| formula | symmetry | case | method | remark | work function [eV] |
|---|---|---|---|---|---|
| Mg4ZnGa | P4/mmm, No. 123 | (110)-oriented surface, 4.6 Å film | r²SCAN | - | 3.57 |
| Au3Cu | I4/mmm, No. 139 | (100)-oriented surface, 9.9 Å film | r²SCAN | - | 4.91 |
| YAuAgAl | F-43m, No. 216 | (110)-oriented surface, 4.8 Å film | GGA-PBEsol | - | 3.45 |
| YScNi2Zn | Imm2, No. 44 | (010)-oriented surface, 10.4 Å film | r²SCAN | - | 3.78 |
| SrCuMnTe3 | P21/m, No. 11 | (001)-oriented surface, 9.0 Å film | GGA-PBEsol | - | 4.88 |
| TaV2Fe3 | P4/mmm, No. 123 | (101)-oriented surface, 10.7 Å film | r²SCAN+rVV10 | - | 3.99 |
| TaCo2Al5 | I4/mmm, No. 139 | (100)-oriented surface, 3.9 Å film | PBEsol+SOC | - | 4.53 |
| NiCuAl3 | R3m, No. 160 | (11-20)-oriented surface, 6.9 Å film | r²SCAN | - | 4.33 |
| ordered ZrIn0.5Al0.5 | P4/mmm, No. 123 | (110)-oriented surface, 6.5 Å film | HISS | - | 3.89 |
| Y3CoTe | P21/m | (110) surface, 10.4 Å film | LDA | - | 3.49 |
| BaNiGa2 | R-3m, No. 166 | (10-10)-oriented surface, 6.0 Å film | GGA-PBEsol | - | 3.24 |
| RhCo2Al3 | P4/mmm, No. 123 | (110)-oriented surface, 8.2 Å film | r²SCAN | doubtful | 4.95 |
| Y2PtSi | P21/m, No. 11 | (001)-oriented surface, 14.6 Å film | GGA-PBEsol | - | 2.44 |
| La4PdAg3 | P4/mmm, No. 123 | (110)-oriented surface, 13.2 Å film | HSE | - | 2.79 |
| Hf6CN2 | P-31m, No. 162 | (11-20)-oriented surface, 8.3 Å film | HISS | - | 3.49 |
| YAu4 | C2/m, No. 12 | (100)-oriented surface, 10.0 Å film | r²SCAN | - | 4.56 |
| Ga3TeSeS | - | cadmium substitutional on gallium (next to 1 Ga and 3 Se) in a sheet, 1 in 18 | HSE | doubtful: the result may owe much to the strain of another method's geometry | 5.24 |
| PtNi2B | Cmcm, No. 63 | (001)-oriented surface, 10.5 Å film | r²SCAN | - | 4.28 |
| La3NiSi3 | Imm2, No. 44 | (010)-oriented surface, 4.3 Å film | LDA | - | 2.90 |
| NiCu3Al6 | P3m1, No. 156 | (11-20)-oriented surface, 6.1 Å film | GGA-PBEsol | - | 4.63 |
| ordered In0.5Ga0.5Te | - | lead substitutional on indium in a sheet, 1 in 9 | GGA-PBEsol | doubtful | 4.44 |
| FeIr2 | C2/m, No. 12 | (100)-oriented surface, 18.6 Å film | GGA-PBEsol | not the ground state | 5.21 |
| Ti8Si | I4/mmm, No. 139 | (100)-oriented surface, 17.2 Å film | WC | - | 2.87 |
| Ir2RhAl8 | - | (001)-oriented slab, about 11 Å thick (on the ordered crystal's own axes), with Ga for the outermost Al | GGA-PBEsol | - | 4.56 |